Simulation summary

Within r2SCAN, fully quasi-harmonic, AlZn₅ (Cmmm) is found to have a r2SCAN full-QHA average linear CTE at 300 K of 38.0 ppm/°C.
Within phonons alone in r2SCAN, at 300 K, Al₆Ge₂Ra (I4/mmm) is found to have a mean free path of conduction electrons at 300 K with the r2SCAN meta-GGA of 9.2 nm.
Within r2SCAN+rVV10, RhTi₃ (Pm3̄n) is found to have a heat of formation of -0.44 eV per atom.
Pt₂SnY (P6₃/mmc) was studied in r²SCAN, where its magnetization M equals 0.00 μB per atom.